Calculated properties

Zr₂AlBiTe₂ in P-4m2; DFT (PBEsol); V/N 23.1 A^3/atom
CdSnPAs in R3m, -0.8% [0001] uniaxial strain; PET-OMat-S (machine-learned potential); V/N 28.2 A^3/atom